Q: What does PBEsol+U give for Zn₃LuPAs₂ in P-6m2 (+1% uniaxial strain along [0001], other dimensions held)?
A: The CBM effective mass is 0.10 mₑ.

Task: estimate the mBJ+SOC result for ordered Sn₀.₂₅Si₀.₇₅C in P-43m (+1% biaxial strain in the (111) plane, other dimensions held).
Answer: CBM effective mass 0.46 mₑ

Task: estimate the PBEsol result for an isolated sheet of ordered Hf₀.₅Zr₀.₅Se₂ (+1.5% uniaxial strain along a shortest lattice vector) (remark: doubtful).
Answer: CBM effective mass 0.29 mₑ

Q: What does GLLB-SC give for an isolated sheet of PtSnS₂Se₂ (+0.5% uniaxial strain in its plane, at right angles to a shortest lattice vector)?
A: The CBM effective mass is 0.50 mₑ.

Task: estimate the r²SCAN+D3(BJ) result for ScBN₂ in R3.
Answer: CBM effective mass 0.46 mₑ

Task: estimate the revPBE result for RhF₃ (rhodium trifluoride) in R-3c (remark: doubtful).
Answer: CBM effective mass 7.15 mₑ

Experiment gives CuBr (zinc blende, F-43m) an electron mass of 0.21 m_e.
Task: estimate the r2SCAN result for CuBr in Fm-3m.
Answer: CBM effective mass 0.33 mₑ

Q: What does PBEsol give for Li₄SiCS₆ in C2 (remark: doubtful)?
A: The CBM effective mass is 1.15 mₑ.

Task: estimate the PBE result for ordered Cd₀.₅Zn₀.₅Te in P-4m2 (-3% biaxial strain in the (001) plane).
Answer: CBM effective mass 0.07 mₑ

Q: What does AM05 give for Ta₂SrBa₃O₉ in P-3m1 (+2% biaxial strain in the (11-20) plane, other dimensions held)?
A: The CBM effective mass is 0.73 mₑ.

Task: estimate the PBE result for Zr₂PbBaO₆ in Amm2.
Answer: CBM effective mass 0.66 mₑ

Task: estimate the r2SCAN result for Ti₂HfSiO₈ in Pmmm.
Answer: CBM effective mass 1.01 mₑ

Task: estimate the r2SCAN result for Ga₂GeSiO₇ in Cm (on the lattice of In2GeSiO7).
Answer: CBM effective mass 0.27 mₑ

Q: What does r2SCAN give for Cu₂BaO₂ in I4₁/amd (-4.5% biaxial strain in the (100) plane, other dimensions held)?
A: The CBM effective mass is 0.33 mₑ.

Q: What does r²SCAN+rVV10 give for GaScYN₃ in I4mm?
A: The CBM effective mass is 0.21 mₑ.

Task: estimate the r²SCAN+rVV10 result for Sc₂Ge₂Te₅ in P-3m1 (-2% biaxial strain in the (0001) plane).
Answer: CBM effective mass 0.57 mₑ